{"compound": "the reaction Ir(C2H4)2(Cp)* → Ir(cyclo[CCHCHCHCH])(C2H4)2* + H* on Ir(111) precovered with 5.0 O per nm²", "system": "1.61 nm² cell", "method": "harmonic transition-state theory on optB88-vdW//rev-vdW-DF2", "remark": "the same calculation in rev-vdW-DF2 missed its lab check on clean surfaces' barriers; the barrier may be too low, as DFT didn't follow the whole path; no saddle, as the path falls straight to the products; may be too fast, as any rise to the separated fragments isn't counted", "log10 of the forward rate constant in s⁻¹ (200 °C)": 11.2, "log10 of the forward rate constant in s⁻¹ (300 °C)": 11.4, "log10 of the forward rate constant in s⁻¹ (400 °C)": 11.5}
{"compound": "the reaction Hf(NH)Cl* + H* → Hf(NH)* + HCl* on Hf/N-terminated HfN(100)", "method": "harmonic transition-state theory on optB88-vdW//rev-vdW-DF2", "remark": "the same calculation in rev-vdW-DF2 missed its lab check on barriers; freeing the products takes more than this barrier; the path's real top is probably higher; only an estimate, as no saddle converged; a reactant or product has no intact minimum", "log10 of the forward rate constant in s⁻¹ (200 °C, per site at unit coverages)": -19.0, "log10 of the forward rate constant in s⁻¹ (300 °C, per site at unit coverages)": -13.2, "log10 of the forward rate constant in s⁻¹ (400 °C, per site at unit coverages)": -9.1}
{"compound": "ligand-dissociation step Al(acac)(CH3)* → Al(acac)* + CH3* over Pt(111)", "system": "acac: acetylacetonate", "method": "harmonic transition-state theory on rev-vdW-DF2", "remark": "this method missed its lab check on barriers", "log10 of the forward rate constant in s⁻¹ (200 °C)": 11.6, "log10 of the forward rate constant in s⁻¹ (300 °C)": 11.8, "log10 of the forward rate constant in s⁻¹ (400 °C)": 12.0, "log10 of the backward rate constant in s⁻¹ (300 °C, per site at unit coverages)": 8.1}
{"compound": "CH3CCH* dissociation into CH3C* and CH* on the Co/Si-terminated CoSi2(110) surface", "method": "harmonic transition-state theory on rev-vdW-DF2", "remark": "this method missed its lab check on barriers", "log10 of the forward rate constant in s⁻¹ (200 °C)": -5.3, "log10 of the forward rate constant in s⁻¹ (300 °C)": -2.1, "log10 of the forward rate constant in s⁻¹ (400 °C)": 0.2, "log10 of the backward rate constant in s⁻¹ (300 °C, per site at unit coverages)": 0.2, "log10 of the reaction probability per collision from the gas (300 °C)": 0.0}
{"compound": "reaction of adsorbed MoCl4 with adsorbed SiI3 to adsorbed MoCl3 and adsorbed SiClI3 on Mo/Si-terminated tetragonal MoSi2(110)", "method": "harmonic transition-state theory on RPBE//rev-vdW-DF2", "log10 of the forward rate constant in s⁻¹ (200 °C, per site at unit coverages)": -1.3, "log10 of the forward rate constant in s⁻¹ (300 °C, per site at unit coverages)": 1.2, "log10 of the forward rate constant in s⁻¹ (400 °C, per site at unit coverages)": 3.0, "log10 of the backward rate constant in s⁻¹ (300 °C, per site at unit coverages)": 7.4}
{"compound": "the reaction iPr-amd* → CH3CH(CH3)NC(CH3)NC(CH3)CH3* + H* on Al/Cu-terminated θ-CuAl2(101)", "system": "iPr-amd: N,N'-diisopropylacetamidinate", "method": "harmonic transition-state theory on optB88-vdW//rev-vdW-DF2", "remark": "the same calculation in rev-vdW-DF2 missed its lab check on barriers; the barrier may be too low, as DFT didn't follow the whole path", "log10 of the forward rate constant in s⁻¹ (200 °C)": -0.7, "log10 of the forward rate constant in s⁻¹ (300 °C)": 1.7, "log10 of the forward rate constant in s⁻¹ (400 °C)": 3.3, "log10 of the backward rate constant in s⁻¹ (300 °C, per site at unit coverages)": 4.0}
{"compound": "HCOOH* → HCO* + OH* on CH2CHCH2/Mo(321) (CH2CHCH2 precoverage = 2.7 nm⁻²)", "system": "lateral cell area: 1.11 nm²", "method": "harmonic transition-state theory on r2SCAN+rVV10//rev-vdW-DF2", "remark": "the same calculation in rev-vdW-DF2 missed its lab check on clean surfaces' barriers", "log10 of the forward rate constant in s⁻¹ (200 °C)": 9.9, "log10 of the forward rate constant in s⁻¹ (300 °C)": 10.5, "log10 of the forward rate constant in s⁻¹ (400 °C)": 10.8, "log10 of the backward rate constant in s⁻¹ (300 °C, per site at unit coverages)": -3.6}
{"compound": "RhH(PF3)4* → RhH(PF3)3* + PF3* on NH/Rh(111) (NH precoverage = 5.7 nm⁻²)", "system": "lateral cell area: 1.57 nm²", "method": "harmonic transition-state theory on rev-vdW-DF2", "remark": "this method missed its lab check on clean surfaces' barriers; an adsorbed state may be short-lived; may be too fast, as any rise to the separated fragments isn't counted", "log10 of the forward rate constant in s⁻¹ (200 °C)": 11.0, "log10 of the forward rate constant in s⁻¹ (300 °C)": 11.3, "log10 of the forward rate constant in s⁻¹ (400 °C)": 11.5}
{"compound": "the reaction SiHCl3* → SiHCl2* + Cl* on Si-terminated C54-TiSi2(111) precovered with 3.9 (Cp) per nm²", "system": "1.82 nm² cell", "method": "harmonic transition-state theory on optB88-vdW//rev-vdW-DF2", "remark": "the same calculation in rev-vdW-DF2 missed its lab check on clean surfaces' barriers; the layer has a lower arrangement that the search missed", "log10 of the forward rate constant in s⁻¹ (200 °C)": -9.1, "log10 of the forward rate constant in s⁻¹ (300 °C)": -5.4, "log10 of the forward rate constant in s⁻¹ (400 °C)": -2.9, "log10 of the reaction probability per collision from the gas (300 °C, if the layer doesn't block it)": -17.1}
{"compound": "the reaction MoH2(Cp)* → MoH(Cp)* + H* on Si-terminated Mo5Si3(110)", "method": "harmonic transition-state theory on optB88-vdW//rev-vdW-DF2", "remark": "the same calculation in rev-vdW-DF2 missed its lab check on barriers", "log10 of the forward rate constant in s⁻¹ (200 °C)": 13.0, "log10 of the forward rate constant in s⁻¹ (300 °C)": 13.0, "log10 of the forward rate constant in s⁻¹ (400 °C)": 13.0, "log10 of the backward rate constant in s⁻¹ (300 °C, per site at unit coverages)": 10.1}
{"compound": "SiH3N(CH3)2* → N(CH3)2* + SiH3* on Si-terminated Mo3Si(110) with 3.0 CO nm⁻² preadsorbed", "system": "lateral cell area: 1.35 nm²", "method": "harmonic transition-state theory on r2SCAN+rVV10//rev-vdW-DF2", "remark": "the same calculation in rev-vdW-DF2 missed its lab check on clean surfaces' barriers; may be too fast, as any rise to the separated fragments isn't counted", "log10 of the forward rate constant in s⁻¹ (200 °C)": -4.7, "log10 of the forward rate constant in s⁻¹ (300 °C)": -1.5, "log10 of the forward rate constant in s⁻¹ (400 °C)": 0.7, "log10 of the reaction probability per collision from the gas (300 °C, if the layer doesn't block it)": -0.1}
{"compound": "the reaction NH3* + F* → NH2* + HF* on Al-terminated Ni2Al3(10-11)", "method": "harmonic transition-state theory on r2SCAN+rVV10//rev-vdW-DF2", "remark": "the same calculation in rev-vdW-DF2 missed its lab check on barriers; a lower minimum lies just before the saddle", "log10 of the forward rate constant in s⁻¹ (200 °C, per site at unit coverages)": -3.9, "log10 of the forward rate constant in s⁻¹ (300 °C, per site at unit coverages)": -1.1, "log10 of the forward rate constant in s⁻¹ (400 °C, per site at unit coverages)": 0.9}
{"compound": "reaction H2O* → OH* + H* on Si-terminated IrSi(011) (axes b < a < c) precovered with 5.1 OH per nm²", "system": "lateral cell area: 1.57 nm²", "method": "harmonic transition-state theory on rev-vdW-DF2", "remark": "this method missed its lab check on clean surfaces' barriers", "log10 of the forward rate constant in s⁻¹ (200 °C)": 3.5, "log10 of the forward rate constant in s⁻¹ (300 °C)": 5.1, "log10 of the forward rate constant in s⁻¹ (400 °C)": 6.3, "log10 of the reaction probability per collision from the gas (300 °C, if the layer doesn't block it)": -5.4}
{"compound": "reaction Co(Me-amd)2* → Co(CH3NC(CH3)NCH2)(Me-amd)* + H* on Co/Si-terminated CoSi(100) precovered with 5.1 CH3 per nm²", "system": "1.56 nm² cell, Me-amd: N,N'-dimethylacetamidinate", "method": "harmonic transition-state theory on r2SCAN+rVV10//rev-vdW-DF2", "remark": "the same calculation in rev-vdW-DF2 missed its lab check on clean surfaces' barriers; the energy of spin polarization is rev-vdW-DF2's; the slab's lower magnetic state isn't used; may be too fast, as any rise to the separated fragments isn't counted; may be bound too weakly, as this method favours another spin", "log10 of the forward rate constant in s⁻¹ (200 °C)": 1.8, "log10 of the forward rate constant in s⁻¹ (300 °C)": 3.7, "log10 of the forward rate constant in s⁻¹ (400 °C)": 5.0}
{"compound": "reaction Ru(EtCp)2* + O* → Ru(cyclo[C(CH2CH3)CCHCHCH])(EtCp)* + OH* on Ru(10-15) precovered with 5.9 O per nm²", "system": "lateral cell area: 1.69 nm²", "method": "harmonic transition-state theory on RPBE//rev-vdW-DF2", "remark": "the layer rearranges into a higher form than its reference, and a lower one may exist; an adsorbate's ring lies on the surface, and has nearly left its metal; an adsorbed state may be short-lived; the search may have missed a lower arrangement of the layer; may be too fast, as any rise to the separated fragments isn't counted", "log10 of the forward rate constant in s⁻¹ (200 °C, per site at unit coverages)": -10.0, "log10 of the forward rate constant in s⁻¹ (300 °C, per site at unit coverages)": -6.1, "log10 of the forward rate constant in s⁻¹ (400 °C, per site at unit coverages)": -3.3}
{"compound": "the reaction Ru(CO)4* → Ru(CO)3* + CO* on Al-terminated RuAl(100) precovered with 7.4 CO per nm²", "system": "1.07 nm² cell", "method": "harmonic transition-state theory on optB88-vdW//rev-vdW-DF2", "remark": "the same calculation in rev-vdW-DF2 missed its lab check on clean surfaces' barriers; an adsorbed state may be short-lived; may be too fast, as any rise to the separated fragments isn't counted", "log10 of the forward rate constant in s⁻¹ (200 °C)": 11.4, "log10 of the forward rate constant in s⁻¹ (300 °C)": 11.7, "log10 of the forward rate constant in s⁻¹ (400 °C)": 11.8}
{"compound": "reaction Cu(C2H5)* + H* → Cu* + C2H6* on Al/Cu-terminated η2-CuAl(001) (axes b < c < a)", "method": "harmonic transition-state theory on optB88-vdW//rev-vdW-DF2", "remark": "the same calculation in rev-vdW-DF2 missed its lab check on barriers; a lower minimum lies just before the saddle", "log10 of the forward rate constant in s⁻¹ (200 °C, per site at unit coverages)": 0.8, "log10 of the forward rate constant in s⁻¹ (300 °C, per site at unit coverages)": 3.0, "log10 of the forward rate constant in s⁻¹ (400 °C, per site at unit coverages)": 4.6}
{"compound": "reaction Ni(CH2CHCH2)(Cp)* → Ni(CH2CHCH)(Cp)* + H* on Ni-terminated δ-Ni2Si(100) (axes b < a < c) precovered with 2.9 N(CH3)2 per nm²", "system": "lateral cell area: 1.05 nm²", "method": "harmonic transition-state theory on r2SCAN+rVV10//rev-vdW-DF2", "remark": "the same calculation in rev-vdW-DF2 missed its lab check on clean surfaces' barriers; the layer rearranges into a higher form than its reference, and a lower one may exist; an adsorbate's ring lies on the surface, and has nearly left its metal; the surface itself rearranges; may be too fast, as any rise to the separated fragments isn't counted", "log10 of the forward rate constant in s⁻¹ (200 °C)": 6.4, "log10 of the forward rate constant in s⁻¹ (300 °C)": 7.6, "log10 of the forward rate constant in s⁻¹ (400 °C)": 8.4}
{"compound": "reaction Al(CH3)2(Cp)* → Al(CH3)2* + (Cp)* on Al-terminated NiAl(100)", "method": "harmonic transition-state theory on optB88-vdW//rev-vdW-DF2", "remark": "the same calculation in rev-vdW-DF2 missed its lab check on barriers; an adsorbate's ring lies on the surface, and has nearly left its metal; no saddle was found on the path", "log10 of the forward rate constant in s⁻¹ (200 °C)": 12.3, "log10 of the forward rate constant in s⁻¹ (300 °C)": 12.8, "log10 of the forward rate constant in s⁻¹ (400 °C)": 13.1}
{"compound": "the reaction Al(CH3)BrCl* → Al(CH3)Br* + Cl* on Al-terminated D023-ZrAl3(110)", "method": "harmonic transition-state theory on RPBE//rev-vdW-DF2", "log10 of the forward rate constant in s⁻¹ (200 °C)": 11.2, "log10 of the forward rate constant in s⁻¹ (300 °C)": 11.4, "log10 of the forward rate constant in s⁻¹ (400 °C)": 11.6, "log10 of the backward rate constant in s⁻¹ (300 °C, per site at unit coverages)": 10.5, "log10 of the reaction probability per collision from the gas (300 °C)": 0.0}
{"compound": "Ni(CH2CHCH2)2* → Ni(CH2CHCH2)* + CH2CHCH2* on Si-terminated NiSi2(111) with 2.6 N(CH3)2 nm⁻² preadsorbed", "system": "lateral cell area: 1.15 nm²", "method": "harmonic transition-state theory on r2SCAN+rVV10//rev-vdW-DF2", "remark": "the same calculation in rev-vdW-DF2 missed its lab check on clean surfaces' barriers; may be too fast, as any rise to the separated fragments isn't counted", "log10 of the forward rate constant in s⁻¹ (200 °C)": 10.2, "log10 of the forward rate constant in s⁻¹ (300 °C)": 10.8, "log10 of the forward rate constant in s⁻¹ (400 °C)": 11.1, "log10 of the reaction probability per collision from the gas (300 °C, if the layer doesn't block it)": 0.0}
{"compound": "elementary step CO2* → CO* + O* on Si-terminated WSi2(112) (tetragonal phase) at an initial O* coverage of 12.9 nm⁻²", "system": "lateral cell area: 1.24 nm²", "method": "harmonic transition-state theory on optB88-vdW//rev-vdW-DF2", "remark": "the same calculation in rev-vdW-DF2 missed its lab check on clean surfaces' barriers; the surface itself rearranges; the layer rearranges into a higher form than its reference, and a lower one may exist; may include a further rebuilding of the surface", "log10 of the forward rate constant in s⁻¹ (200 °C)": 0.8, "log10 of the forward rate constant in s⁻¹ (300 °C)": 3.1, "log10 of the forward rate constant in s⁻¹ (400 °C)": 4.7, "log10 of the backward rate constant in s⁻¹ (300 °C, per site at unit coverages)": -3.0, "log10 of the reaction probability per collision from the gas (300 °C, if the layer doesn't block it)": -6.4}
{"compound": "breakdown of Co(CH2CHCH2)(CO)3 already adsorbed on cobalt (0001) into Co(CO)3* and CH2CHCH2*", "method": "harmonic transition-state theory on r2SCAN+rVV10//rev-vdW-DF2", "remark": "the same calculation in rev-vdW-DF2 missed its lab check on barriers; a ligand is bound by another atom than usual; its magnetic state may differ from rev-vdW-DF2's; it probably has a faster way to split", "log10 of the forward rate constant in s⁻¹ (200 °C)": 12.3, "log10 of the forward rate constant in s⁻¹ (300 °C)": 12.5, "log10 of the forward rate constant in s⁻¹ (400 °C)": 12.7, "log10 of the backward rate constant in s⁻¹ (300 °C, per site at unit coverages)": 3.6}
{"compound": "the reaction SiCl2F* → SiClF* + Cl* on Si-terminated ZrSi2(021) (axes c < a < b)", "method": "harmonic transition-state theory on r2SCAN+rVV10//rev-vdW-DF2", "remark": "the same calculation in rev-vdW-DF2 missed its lab check on barriers; the saddle has no imaginary mode on a rigid slab; the barrier may be too low, as DFT didn't follow the whole path", "log10 of the forward rate constant in s⁻¹ (200 °C)": 6.3, "log10 of the forward rate constant in s⁻¹ (300 °C)": 7.3, "log10 of the forward rate constant in s⁻¹ (400 °C)": 8.0, "log10 of the backward rate constant in s⁻¹ (300 °C, per site at unit coverages)": 1.2}